First-principles data

With r2SCAN+rVV10, we obtain for a (10$\bar{1}$1)-oriented hexagonal ThZn$_{2}$ surface (P6/mmm) a surface energy γ of 1.31 J/m^2.
With DFT (r2SCAN), we obtain for a (10$\bar{1}$)-oriented monoclinic Sc$_{11}$GaAl$_{12}$N$_{24}$ surface (Pm) a surface energy γ of 1.82 J/m^2.
Calculations on a (101)-oriented tetragonal Ga$_{2}$SbSe surface (P4/mmm) with r2SCAN+rVV10 (remark: perhaps lowered by a distortion) yield a surface energy γ of 0.48 J/m^2.
Calculations on a (110)-oriented monoclinic Ca$_{15}$SnGe$_{16}$O$_{48}$ surface (Cm) with DFT (r2SCAN) yield a surface energy γ of 1.15 J/m^2.